Ti2Mo2SeTe7 [P3m1], -2.4% biaxial strain in the (0001) plane, other dimensions held by optB86b-vdW => computed Eg 0.00 eV
GaScO3 [R-3, no. 148], uniaxial [11-20] strain of -1.5% by PET-OMat-S (machine-learned potential) => mean atomic volume 11.0 Å3/atom